Computed values

According to GGA-PBEsol, a neutral Zn vacancy (next to 1 S and 3 Se) in Zn5SSe2Te2 (space group Cm) (30-atom cell) has a theoretical widest gap in the density of states around E_F of 1.236 eV and a theoretical E_gap (HOMO-LUMO) of 0.000 eV.
According to DFT-LDA, gallium-site aluminum (AlGa) in CrGaSe₃ (space group P-1) (1 in 6) has a theoretical widest gap in the density of states around E_F of 0.600 eV and a theoretical E_gap (HOMO-LUMO) of 0.600 eV.
At the PBEsol+DMFT level, the (100) face of BaPd₂Sb₂ (space group P4/nmm) (4.7 Å film) shows a largest screened d-shell local moment in the paramagnetic phase of 0.019 μB, a maximum equal-time d-shell moment of 0.653 μB and a m*/m_band of 1.012.
At the r2SCAN+D3(BJ) level, Zr4AsN2S (space group P-6m2) shows a formation energy from the elements of -1.8 eV per atom.
According to DFT-LDA, tin-site cadmium (CdSn) (5-fold site) in Ag₄Ba₂InSn₃ (space group C222) (1 in 9) has a near-Fermi-level density of states (DOS, window half-width ≈ 0.4 eV) of 0.493 states/eV per atom.
At the HSE06 hybrid DFT level, the (010) face of La₂N₄W (space group Fddd) (8.0 Å film) shows a ⟨d_NN⟩ of 2.022 Å, a geometric slab thickness excluding atomic radii of 7.279 Å and a min. internuclear distance of 1.862 Å.
At the GGA-PBEsol level, MoPd2Ge3 (space group Pmc21) shows a near-Fermi-level density of states (DOS, window half-width ≈ 0.4 eV) of 0.301 states/eV per atom.
At the GGA-PBEsol level, TiRh2Sn (space group I4/mmm) shows an elastic stiffness coefficient c13 of 166.0 GPa, an elastic stiffness coefficient c33 of 312.7 GPa, an elastic stiffness coefficient c44 of 83.45 GPa, a VRH Poisson's ratio of 0.329, a v_L (polycrystal) of 5.560 km s⁻¹ and a speed of sound (shear waves, polycrystal) of 2.807 km s⁻¹.
At the r2SCAN meta-GGA level, Al₂As₇Ga₆Sb (space group Pmm2) shows a cell parameter a of 8.108 Å, a b lattice parameter of 8.112 Å and a lattice parameter c of 5.716 Å.
At the HISS level, Bi₄In₈SSe₃ (space group C222) shows a mean atomic volume of 27 A^3/atom.
According to BEEF-vdW, the (110) surface of BaScAuTe3 (space group Cmcm) (12.5 Å film) (remark: doubtful: the cells may differ in a second way, such as a distortion that only some of them made, so their differences needn't come from the stated change) has a theoretical energy band gap of 0.9 eV.
At the vdW-DF level, FeIr₃ (space group Pm-3m) shows a near-Fermi-level density of states (DOS, window half-width ≈ 0.4 eV) of 1.276 states/eV per atom and a spin polarization near E_F of 14.43 %.
At the GGA-PBEsol level, a neutral magnesium vacancy defect (VMg) (site 3 of 5) in AgInMg₁₄ (space group P4/mmm) (32-atom cell) shows a near-Fermi-level density of states (DOS, window half-width ≈ 0.4 eV) of 0.432 states/eV per atom.
According to DD-PBE0, titanium-site germanium (GeTi) in anatase titanium dioxide (1 in 18) has a theoretical widest gap in the density of states around E_F of 3.765 eV and a theoretical E_gap (HOMO-LUMO) of 3.765 eV. As measured, undoped TiO2 (anatase, I41/amd) has a band gap of 3.2 eV.
At the SCAN+rVV10 level, CoReSi (space group P-62m) (remark: doubtful: it includes the strain energy of another functional's geometry) shows a formation energy from the elements of -0.3 eV per atom.
According to GGA-PBEsol, Ba₃Cu₂O₁₄Si₄Sr (space group Cm) has a total magnetic moment per atom of 0.1 Bohr magnetons per atom.